Computed values

Formula; Symmetry; Case; Method; Result
ordered Ba0.2Ca0.8Te(110) surface; C2/m, no. 12; 8.6-Å-thick slab; DFT-PBEsol; surface energy 0.71 J/m2
wurtzite InN(10-10) surface; -; 9.2-Å-thick slab; PET-OMat-S (machine-learned potential); surface energy 1.18 J/m2
cubic Y2O3; -; Au substitutional on Y (site 1 of 2), site fraction 1/16; DFT-PBEsol; "cell length a 10.53 Å; doped-site bond distance d_avg, averaged over the 6 nearest neighbours 2.259 Å; relative change in volume per atom -0.416 %"
AgAuSn8; P2/c, no. 13; -; PET-OMAD-S (machine-learned potential); heat of formation -0.06 eV/atom
CaYPd6; P4/mmm, no. 123; Zr substitutional on Ca, site fraction 1/4; DFT-PBEsol; electronic DOS in a window of about ±0.4 eV centered on the Fermi energy 0.731 states/eV per atom
ordered Ga2Se0.5S1.5Te; Cm, no. 8; -; PET-MAD-S 1.6 (machine-learned potential); atomic volume 26.7 Å^3/atom
BaPo; Fm-3m; (110) surface, 10.0 Å film; DFT-HSE06; E_vac − E_VBM 4.35 eV
Sc3Ru2Al; P4/mmm; (110) surface, 6.9 Å film; r2SCAN+SOC; work function Φ 4.17 eV
MgHg2S3; Imm2; (010) surface, 18.4 Å film; optB86b-vdW; calculated band gap 0.92 eV
YbZnPb(10-10) surface; P63mc, no. 186; 12.2-Å-thick slab; DFT-PBEsol; calculated band gap 0.00 eV
HfCrSi; Pnma; Y substituting for Hf, 1 in 8; DFT-r2SCAN; electronic DOS in a window of about ±0.4 eV centered on the Fermi energy 0.529 states/eV per atom
La2AlSi; Amm2, no. 38; -; HISS+SOC; calculated band gap 0.00 eV